Calculated properties

adsorbate-free buckled-dimer Si(100)-p(2×2) surface, one impact of a neutral 25 eV Ar atom, incident at 75° from the normal, on a line that passes 0.90 Å from Si at the top and 1.96 Å from Si 0.7 Å below the top, slab at 0 K, at the moment of the greatest force on the projectile by r2SCAN+rVV10 on r2SCAN geometries (remark: not checked against measurements; one trajectory, not a mean) => potential energy V (zero for the slab at rest with the projectile far away) 4.40 eV